DFT results

formula & symmetry & functional & DOS within ~0.2 eV of E$_{F}$ [states/eV per atom] & spin polarisation in the vicinity of the Fermi level [%] & maximum spin magnetic moment on a single atom [μ_B] \\
\hline
FeCo5 & P-6m2 & r²SCAN & 0.820 & -69.81 & 2.753 \\